Simulation summary

Hf3C2N (Immm) was studied in r2SCAN, where its reflectance (450 nm) equals 28 %, its reflectance (550 nm) equals 25 %, its reflectance (633 nm) equals 26 % and its reflectance (650 nm) equals 28 %. Within r2SCAN, Ga₄Ir₃MgSr₂ (P4̄m2) is found to have a reflectance (450 nm) of 57 %, a reflectance (550 nm) of 57 %, a reflectance (633 nm) of 59 % and a reflectance (650 nm) of 59 %. AgIr₃La₂Sb₄ (P4̄m2) was studied in r2SCAN, where its reflectance (450 nm) equals 41 %, its reflectance (550 nm) equals 40 %, its reflectance (633 nm) equals 40 % and its reflectance (650 nm) equals 40 %. Within r2SCAN, Au₆AgCa₂ (P3̄m1) is found to have a reflectance (450 nm) of 51 %, a reflectance (550 nm) of 66 %, a reflectance (633 nm) of 72 % and a reflectance (650 nm) of 73 %. Within r2SCAN, SnNi₂LaAs (P4/nmm) is found to have a reflectance (450 nm) of 44 %, a reflectance (550 nm) of 46 %, a reflectance (633 nm) of 51 % and a reflectance (650 nm) of 51 %. Al₇Hf₆ (R3̄m) was studied in r2SCAN, where its reflectance (450 nm) equals 54 %, its reflectance (550 nm) equals 58 %, its reflectance (633 nm) equals 61 % and its reflectance (650 nm) equals 61 %. Ni₂La₂AsP (P6̄m2) was studied in r2SCAN, where its reflectance (450 nm) equals 40 %, its reflectance (550 nm) equals 43 %, its reflectance (633 nm) equals 45 % and its reflectance (650 nm) equals 43 %. Within r2SCAN, Al₂Cu₂Sr (I4/mmm) is found to have a reflectance (450 nm) of 58 %, a reflectance (550 nm) of 66 %, a reflectance (633 nm) of 71 % and a reflectance (650 nm) of 72 %. W₃B (Cmcm) was studied in r2SCAN, where its reflectance (450 nm) equals 53 %, its reflectance (550 nm) equals 55 %, its reflectance (633 nm) equals 57 % and its reflectance (650 nm) equals 57 %. LaAu11Zn (C2/m) was studied in r2SCAN, where its reflectance (450 nm) equals 48 %, its reflectance (550 nm) equals 65 %, its reflectance (633 nm) equals 68 % and its reflectance (650 nm) equals 69 %. ZnCuPdHf (F4̄3m) was studied in r2SCAN, where its reflectance (450 nm) equals 35 %, its reflectance (550 nm) equals 36 %, its reflectance (633 nm) equals 59 % and its reflectance (650 nm) equals 61 %. Within r2SCAN, VCo2Ga3 (P4/mmm) is found to have a reflectance (450 nm) of 49 %, a reflectance (550 nm) of 54 %, a reflectance (633 nm) of 61 % and a reflectance (650 nm) of 61 %. YSi (yttrium monosilicide) (Pnma) was studied in r2SCAN, where its reflectance (450 nm) equals 45 %, its reflectance (550 nm) equals 42 %, its reflectance (633 nm) equals 42 % and its reflectance (650 nm) equals 43 %. Within r2SCAN, CaPtZnGa2 (Imm2) is found to have a reflectance (450 nm) of 61 %, a reflectance (550 nm) of 70 %, a reflectance (633 nm) of 68 % and a reflectance (650 nm) of 68 %. Within r2SCAN, MoHf₂B₂ (Immm) is found to have a reflectance (450 nm) of 55 %, a reflectance (550 nm) of 51 %, a reflectance (633 nm) of 55 % and a reflectance (650 nm) of 55 %. Within r2SCAN, Sr2IrCu3Sn4 (P-4m2) is found to have a reflectance (450 nm) of 44 %, a reflectance (550 nm) of 49 %, a reflectance (633 nm) of 63 % and a reflectance (650 nm) of 65 %. Ni₂MnMg₂ (Immm) was studied in r2SCAN, where its reflectance (450 nm) equals 51 %, its reflectance (550 nm) equals 57 %, its reflectance (633 nm) equals 61 % and its reflectance (650 nm) equals 62 %. Sn₃Sb₈ (R3̄m) was studied in r2SCAN+rVV10, where its reflectance (450 nm) equals 84 %, its reflectance (550 nm) equals 84 %, its reflectance (633 nm) equals 83 % and its reflectance (650 nm) equals 82 %. AgFe₄Ta (F4̄3m) was studied in r2SCAN, where its reflectance (450 nm) equals 49 %, its reflectance (550 nm) equals 60 %, its reflectance (633 nm) equals 57 % and its reflectance (650 nm) equals 57 %. Sn₃Rh₉Ho₃Si₂ (P6̄2m) was studied in r2SCAN, where its reflectance (450 nm) equals 48 %, its reflectance (550 nm) equals 54 %, its reflectance (633 nm) equals 54 % and its reflectance (650 nm) equals 54 %. Within r2SCAN, ZnTi₃C (Pm3̄m) is found to have a reflectance (450 nm) of 51 %, a reflectance (550 nm) of 57 %, a reflectance (633 nm) of 54 % and a reflectance (650 nm) of 55 %. Within r2SCAN, NbTaSc₂Ge₂ (P4̄m2) is found to have a reflectance (450 nm) of 51 %, a reflectance (550 nm) of 50 %, a reflectance (633 nm) of 52 % and a reflectance (650 nm) of 53 %. La2CuGe3 (P-6m2) was studied in r2SCAN, where its reflectance (450 nm) equals 51 %, its reflectance (550 nm) equals 53 %, its reflectance (633 nm) equals 58 % and its reflectance (650 nm) equals 57 %. Ni₅Y (P6/mmm) was studied in r2SCAN, where its reflectance (450 nm) equals 60 %, its reflectance (550 nm) equals 60 %, its reflectance (633 nm) equals 62 % and its reflectance (650 nm) equals 62 %. SrPd2Ga5 (Immm) was studied in r2SCAN, where its reflectance (450 nm) equals 64 %, its reflectance (550 nm) equals 69 %, its reflectance (633 nm) equals 68 % and its reflectance (650 nm) equals 68 %. Within r2SCAN, TiAl12 (Im-3) is found to have a reflectance (450 nm) of 75 %, a reflectance (550 nm) of 74 %, a reflectance (633 nm) of 74 % and a reflectance (650 nm) of 75 %. Within r2SCAN, AuZr₄C₃ (P6₃/mmc) is found to have a reflectance (450 nm) of 42 %, a reflectance (550 nm) of 43 %, a reflectance (633 nm) of 51 % and a reflectance (650 nm) of 51 %. Within r2SCAN, AlPt₂Li (I4/mmm) is found to have a reflectance (450 nm) of 57 %, a reflectance (550 nm) of 63 %, a reflectance (633 nm) of 67 % and a reflectance (650 nm) of 67 %. Within r2SCAN, Sn₃GaAu₄Sr₂ (P4̄m2) is found to have a reflectance (450 nm) of 49 %, a reflectance (550 nm) of 57 %, a reflectance (633 nm) of 60 % and a reflectance (650 nm) of 61 %. CaMn7O12 (Im-3) was studied in r2SCAN+U, where its reflectance (450 nm) equals 15 %, its reflectance (550 nm) equals 14 %, its reflectance (633 nm) equals 14 % and its reflectance (650 nm) equals 15 %. Within r2SCAN, CoErSi₂ (Cmcm) is found to have a reflectance (450 nm) of 39 %, a reflectance (550 nm) of 39 %, a reflectance (633 nm) of 45 % and a reflectance (650 nm) of 46 %. Within r2SCAN, ZnPd₅Ta (P4/mmm) is found to have a reflectance (450 nm) of 60 %, a reflectance (550 nm) of 63 %, a reflectance (633 nm) of 58 % and a reflectance (650 nm) of 57 %.